Simulation summary

Q: What does r2SCAN+rVV10 with HSE06 band edges give for Te on the As site in As<sub>4</sub>Sr<sub>3</sub> [No. 43] (site 16b at 0.09 0.33 0.48)?
A: The trap level E<sub>t</sub> − E<sub>v</sub> (+1/0) is 0.53 eV, the donor ionization energy (+1/0) is 0.61 eV, the acceptor ionization energy (0/−1) is 0.80 eV and the trap depth E<sub>c</sub> − E<sub>t</sub> (0/−1) is 0.34 eV.

Q: What does HSE give for a sulfur–zinc divacancy in zinc-blende SZn (remark: shallow levels aren't counted)?
A: The lowest stable net charge is -2 e.

Task: estimate the r2SCAN+U result for a random alloy of Ni0.938Cr0.062O [Fm-3m].
Answer: heat of mixing 15.8 meV atom⁻¹, ΔH<sub>mix</sub>/[x(1 − x)] 0.538 eV per shared site, crystal density 6.68 g/cm^3 and excess volume relative to Vegard's law -1.0 %

Task: estimate the HSE result for Pd on the Hf site in ferroelectric orthorhombic HfO<sub>2</sub>.
Answer: 300 K emission peak width (FWHM) for capture of a CBM electron by the -1 charge state 0.70 eV

Q: What does r²SCAN give for a random alloy of Ru0.75Ag0.25 [P63/mmc]?
A: The ΔH<sub>f</sub> is 0.37 eV/atom.

Q: What does r²SCAN give for the (001) surface of Tb2Rh3Sn5 [Cmc21] (ending in Sn (out of RhSn) over TbRh and, on the other side, ending in Sn over Rh (out of RhSn) and Rh)?
A: The γ<sub>avg</sub> is 1.22 J/m^2 and the mean tensile surface stress τ (in-plane average) is 1.1 N/m.

Q: What does r2SCAN+U give for the (120) surface of Li2MnSiO4 [Pmn21] (ending in Li over MnO, O and LiO)?
A: The magnetization integrated within the sphere around each topmost Mn atom is 3.96 μB.

Task: estimate the HSE result for C on Si's site next to a vacancy of O in alpha-quartz SiO2 [P3221] (remark: C_Si–v_O(+2) may not be converged).
Answer: metastable trap level E<sub>t</sub> − E<sub>v</sub> (+2/+1) 4.25 eV and metastable trap depth E<sub>c</sub> − E<sub>t</sub> (+2/+1) 3.53 eV

Task: estimate the r2SCAN with HSE06 band edges result for Li on Ca's site in CaMgP2O7 [P-1] (in the growth that favours it most) (remark: further charges may be stable).
Answer: midgap formation energy -0.45 eV

Q: What does r2SCAN+U give for a statistically disordered mixed crystal of CaV<sub>x</sub>Fe<sub>1−x</sub>O<sub>3</sub> (x = 0.25) [No. 62]?
A: The mean atomic volume is 10.9 Å³/atom.

Task: estimate the HSE result for the (100) surface plane of BaCrF<sub>4</sub> [No. 140] (terminated by 2 F, with BaCr beneath, from the bulk band edges).
Answer: electron affinity (EA) 1.54 eV

Task: estimate the HSE result for a statistically disordered mixed crystal of BaSi<sub>x</sub>Ge<sub>1−x</sub>O<sub>3</sub> (x = 0.625) [No. 19].
Answer: calculated band gap with SOC 5.87 eV, calculated minimum vertical gap between the valence and conduction bands 6.04 eV and calculated bandgap bowing coefficient b 0.80 eV

Q: What does r2SCAN+U give for the (011) surface plane of O<sub>7</sub>SrV<sub>3</sub> [No. 59] (terminated by 2 O, with Sr beneath, from the bulk band edges)?
A: The electron affinity (EA) is 2.40 eV.

Task: estimate the r2SCAN+rVV10 result for In<sub>2</sub>Mg<sub>2</sub>S<sub>5</sub> [No. 164].
Answer: monolayer strain on release from the crystal 0.0 %, interlayer d-spacing of the bulk 15.65 angstrom and minimum interatomic separation between neighbouring layers 3.77 angstrom

Task: estimate the r2SCAN with HSE06 band edges result for W on the Ta site in Li<sub>7</sub>O<sub>6</sub>Ta [No. 146].
Answer: no. of unpaired e⁻ (charge +1) 0.00, no. of unpaired e⁻ (charge 0) 1, no. of unpaired e⁻ (charge -1) 2 and no. of unpaired e⁻ (charge -2) 3

Q: What does r²SCAN give for the (001) surface plane of CaMg<sub>3</sub>N<sub>4</sub>Si [No. 88] (Ca-terminated, with N beneath)?
A: The surface energy per unit area is 1.57 J/m^2.